{"compound": "WC-type NbN", "system": "S replacing N (S_N), doped with 25% sulfur", "method": "LDA", "electronic density of states near the Fermi level (within about 0.4 eV) [states/eV per atom]": 0.266}
{"compound": "beryllium cobalt nickel germanide (BeCoNiGe)", "space_group": "F-43m", "system": "(110)-oriented surface, 7.7 Å thick film", "method": "PBEsol", "E_surf [J/m^2]": 1.6}